{"formula": "CaZr2Zn6", "sg": "P6/mmm", "case": "neutral Zr vacancy, 27-atom cell, from the pure elements", "xc": "LDA", "remark": "doubtful: it includes the strain energy of another functional's geometry", "E_f [eV]": 3.7}
{"formula": "Sn3Ge3STe5", "sg": "P1", "case": "neutral Sn vacancy (next to 6 Te), 24-atom cell, from the pure elements", "xc": "AM05", "remark": "doubtful: it includes the strain energy of another functional's geometry", "E_f [eV]": 0.6}
{"formula": "C3 Cl4 Se2", "sg": "P2_1/m", "case": "neutral Cl_Se, 36-atom cell, chemical potentials of the pure elements", "xc": "r2SCAN-L", "remark": "doubtful: it includes the strain energy of another functional's geometry", "E_f [eV]": 0.8}
{"formula": "Pd-Au-Cu compound Pd5Au2Cu", "sg": "Pbam", "case": "neutral V_Pd (site 1 of 3), 32-atom cell, chemical potentials of the pure elements", "xc": "r2SCAN", "E_f [eV]": 1.2}
{"formula": "indium gallium arsenide (InGaAs2)", "sg": "Pmc2_1", "case": "neutral V_Ga, 32-atom cell, chemical potentials of the pure elements", "xc": "PBEsol", "E_f [eV]": 3.0}
{"formula": "CaMgZn2Al", "sg": "I-4m2", "case": "neutral Mg interstitial, 25-atom cell, from the pure elements", "xc": "HSE06", "remark": "doubtful: it includes the strain energy of another functional's geometry", "E_f [eV]": 2.0}
{"formula": "lithium strontium chromium fluoride (LiSrCrF6)", "sg": "P312", "case": "neutral H_i, 27-atom cell, chemical potentials of the pure elements", "xc": "PBEsol", "E_f [eV]": 2.0}
{"formula": "Ba1 Cu2 F2 S2 Sr1", "sg": "P4mm", "case": "neutral V_Cu, 32-atom cell, chemical potentials of the pure elements", "xc": "WC", "remark": "doubtful: it includes the strain energy of another functional's geometry", "E_f [eV]": 0.6}
{"formula": "titanium palladium silicide (Ti2PdSi2)", "sg": "P4/mbm", "case": "neutral Si_Ti, 30-atom cell, chemical potentials of the pure elements", "xc": "HSE06", "remark": "doubtful: it includes the strain energy of another functional's geometry", "E_f [eV]": 3.4}
{"formula": "rubidium potassium lead iodide (RbKPb2I6)", "sg": "R3", "case": "neutral H_i, 30-atom cell, chemical potentials of the pure elements", "xc": "r2SCAN+rVV10", "E_f [eV]": 2.5}
{"formula": "Ca4IrCu", "sg": "C2/c", "case": "neutral Ca-on-Cu antisite, 24-atom cell, from the pure elements", "xc": "r2SCAN+SOC", "E_f [eV]": 1.7}
{"formula": "strontium aluminum oxide (Sr3AlO)", "sg": "Pm-3m", "case": "neutral V_O, 40-atom cell, chemical potentials of the pure elements", "xc": "PBEsol", "remark": "doubtful", "E_f [eV]": 6.2}
{"formula": "In-Sn compound In3Sn5", "sg": "Pmmm", "case": "neutral V_Sn (site 2 of 4), 32-atom cell, In-rich growth conditions", "xc": "BEEF-vdW", "remark": "doubtful: it includes the strain energy of another functional's geometry", "E_f [eV]": 0.2}
{"formula": "titanium platinum sulfide (TiPt4S10)", "sg": "P-3m1", "case": "neutral V_S (site 1 of 5), 45-atom cell, chemical potentials of the pure elements", "xc": "HSE06+D3(BJ)", "remark": "doubtful: it includes the strain energy of another functional's geometry", "E_f [eV]": 2.9}
{"formula": "Al1 In1 N1 Sb1", "sg": "P3m1", "case": "neutral V_N (next to 1 Al), 32-atom cell, chemical potentials of the pure elements", "xc": "SevenNet-0 (machine-learned potential)", "E_f [eV]": 0.7}
{"formula": "Sc-V-Al compound ScV4Al8", "sg": "I4/mmm", "case": "neutral Vac_Al (12-fold site), 26-atom cell, chemical potentials of the pure elements", "xc": "r2SCAN+rVV10", "E_f [eV]": 3.1}